Computed values

transition-state theory on HSE06-D3(BJ)//r2SCAN+rVV10 (no better than guessing on published processes) run on amorphous Si3N4 with 4.3 NH2 and 4.3 NH per nm² versus amorphous SiO2 with 4.1 OH per nm², initial uptake of MoCl5 after the inhibitor (dimethylamino)trimethylsilane (100 Pa; a layer with a one-molecule gap in each cell wherever it stays), precursor at 10 Pa (remark: r2SCAN+rVV10 missed its lab check on sticking probabilities; first steps on ideal surfaces, not a film's selectivity; one patch of a glass that a learned potential made; the slab has a lower form; this approach missed its lab check on selectivity) finished: log10(R_Si₃N₄/R_SiO₂) for uptake at 250 °C = 6.4